monoclinic GaIn7Se8 (space group Cm); rVV10; lowest optical phonon at the zone centre (negative if imaginary) 39.01 cm⁻¹
trigonal CdPb2Se3 (space group P-3m1); DFT-PBEsol; lowest optical phonon at the zone centre (negative if imaginary) 50.37 cm⁻¹
tetragonal Co5NbSc4 (space group P4/mmm); DFT-PBEsol; lowest optical phonon at the zone centre (negative if imaginary) 59.89 cm⁻¹
tetragonal Cu4Ni4Pt (space group I4/mmm); EAM (force field); lowest optical phonon at the zone centre (negative if imaginary) 120.2 cm⁻¹
tetragonal RaFAt (space group P4/nmm); PET-MAD-S 1.6 (machine-learned potential); lowest optical phonon at the zone centre (negative if imaginary) 41.42 cm⁻¹
orthorhombic RhZr3N (space group Cmcm); DFT-PBEsol; lowest optical phonon at the zone centre (negative if imaginary) 100.9 cm⁻¹
orthorhombic BiLaO3 (space group Pnma); DFT-PBEsol; lowest optical phonon at the zone centre (negative if imaginary) 33.22 cm⁻¹
monoclinic VCoO4 (space group C2/m); DFT-PBEsol; lowest optical phonon at the zone centre (negative if imaginary) 146.7 cm⁻¹
triclinic AlInSe2 (space group P-1); PET-MAD-S 1.6 (machine-learned potential); lowest optical phonon at the zone centre (negative if imaginary) 27.59 cm⁻¹
tetragonal In4Rh5Zr (space group P4/mmm); PET-OMAD-S (machine-learned potential); lowest optical phonon at the zone centre (negative if imaginary) 52.57 cm⁻¹
tetragonal Cu2Ag3 (space group I4/mmm); MEAM (force field); lowest optical phonon at the zone centre (negative if imaginary) 75.64 cm⁻¹
orthorhombic CoMoGe4 (space group Pmc21); DFT-PBEsol; lowest optical phonon at the zone centre (negative if imaginary) 37.36 cm⁻¹